Compound & Symmetry & Case & Method & Remark & ¹⁹⁷Au Fermi contact term a$_{iso}$ [MHz] & Axial hyperfine constant b of the ¹⁹⁷Au nucleus (where A∥ = a + 2b) [MHz] \\
\hline
baddeleyite (ZrO$_{2}$) & - & Au substitutional on Zr (Au$_\text{Zr}$), charge +2, spin 1/2, about C1 symmetry, nucleus: Au with 6 O at 1.96 to 2.07 Å, part of the defect, 2.89 Å from the atom with the most spin & PBEsol on HSE06 geometries & transition-metal guests' couplings missed their lab check & -2.73 & -0.09 \\
diamond cubic Si & Fd-3m & Au on Si's site next to S on Si's site, charge 0, spin 1/2, about Cs symmetry, nucleus: Au with 3 Si at 2.35 to 2.38 Å and 1 S at 2.77 Å, part of the defect and with the most spin & PBEsol on HSE06 geometries & transition-metal guests' couplings missed their lab check; the orbital term is left out, and may be large & -14.9 & 15.6 \\
HfZrO$_{4}$ & Pc & Au substitutional on Hf (Au$_\text{Hf}$), polar orthorhombic phase, Hf and Zr in alternate (001) planes, charge -2, spin 1/2, about C1 symmetry, nucleus: Au with 4 O at 2.09 to 2.24 Å, part of the defect and with the most spin & r2SCAN on HSE06 geometries & transition-metal guests' couplings missed their lab check; the orbital term is left out, and may be large & -191 & -24.1 \\
corundum (Al$_{2}$O$_{3}$) & - & Au at an interstitial site (Au$_\text{i}$), charge 0, spin 1/2, about C1 symmetry, nucleus: Au with 3 O at 2.13 to 2.23 Å and 4 Al at 2.28 to 2.41 Å, part of the defect and with the most spin & r2SCAN on HSE06 geometries & transition-metal guests' couplings missed their lab check; this charge is never the stable one & 1906 & 2.05 \\
Ge-I & - & substitutional Au atom (Au$_\text{Ge}$), at the measured lattice, charge 0, spin 1/2, about Cs symmetry, nucleus: Au with 4 Ge at 2.42 to 2.48 Å, part of the defect, 2.48 Å from the atom with the most spin & r2SCAN on HSE06 geometries & transition-metal guests' couplings missed their lab check; sensitive to the k-mesh; rough, as it's sensitive to the k-mesh; the orbital term is left out, and may be large & -29.0 & 12.3 \\